Calculated properties

We ran r²SCAN on a neutral Al vacancy in AlBNP (Pmc21) (64-atom cell) (remark: doubtful: the moment doesn't fit the electron count, so bands are partly filled on this k-mesh) and found that its net spin moment of the cell is 1.33 μB and its largest spin moment on one atom is 0.280 μB.
When neutral Al on the As site in tetragonal Al$_3$P$_2$As (P-4m2) (48 atoms per supercell, pure elements as reference) is calculated with PBEsol, the formation energy is 3.5 eV.
We ran r²SCAN+rVV10 on a neutral missing In atom in tetragonal Ba$_5$InSi$_2$ (I4/mcm) (periodic cell with 32 atoms) and found that its density of states within about 0.4 eV of the Fermi level is 0.731 states/eV per atom.
When Mg7Al (I4/mmm) is calculated with r²SCAN (remark: doubtful), the density of states within about 0.4 eV of the Fermi level is 0.417 states/eV per atom.
When vanadium at the Zr position in orthorhombic K$_2$Li$_2$ZrTe$_4$ (C222) (on 1 of 4 sublattice sites) is calculated with LDA, the net spin moment of the cell is 1 μB and the largest spin moment on one atom is 1.110 μB.
We ran rVV10 on monoclinic Hf$_2$MoTi$_2$S$_5$Se$_5$ (Cm) and found that its magnetic moment is 0.1 μB/atom.
When a 2D sheet of monoclinic Hf$_2$ZrSnS$_8$ (C2/m) (thickness of 3 layers) is calculated with r²SCAN+D3(BJ), the cleavage energy is 0.3 J/m2.
We ran TM on Co at the Cu position in orthorhombic La$_2$Cu$_2$O$_5$ (Pbam) (on 1 of 8 sublattice sites) (remark: doubtful: it includes the strain energy of another functional's geometry) and found that its substitution energy is -0.7 eV.